ωB97X-D3(BJ) gives the transition state of the gas-phase abstraction Rh(EtCp)(chd) + F → Rh(cyclo[C(CHCH3)CHCHCHCH])(chd) + HF (doublet path; chd: 1,3-cyclohexadiene) a C-H distance (breaking bond) of 1.35 Å, a C-H Mayer bond order (breaking bond) of 0.51, a F-H distance (forming bond) of 1.18 Å and a F-H Mayer bond order (forming bond) of 0.43.
ωB97X-D3(BJ) predicts that the reactant complex of the gas-phase abstraction Ru(CH3)Cp(CO)2 + NH2 → Ru(CH2)Cp(CO)2 + NH3 (doublet) has a C-H distance (bond that the reaction breaks) of 1.10 Å, a C-H Mayer bond order (bond that the reaction breaks) of 0.96, a N-H distance (bond that the reaction forms) of 3.11 Å and a N-H Mayer bond order (bond that the reaction forms) of 0.00.
ωB97X-D3(BJ) gives the reactant complex of the gas-phase abstraction Co(Me-amd)2 + H → Co(CH3NC(CH3)NCH2)(Me-amd) + H2 (triplet; Me-amd: N,N'-dimethylacetamidinate) a C-H distance (bond that the reaction breaks) of 1.10 Å, a C-H Mayer bond order (bond that the reaction breaks) of 0.96, a H-H distance (bond that the reaction forms) of 3.01 Å and a H-H Mayer bond order (bond that the reaction forms) of 0.00.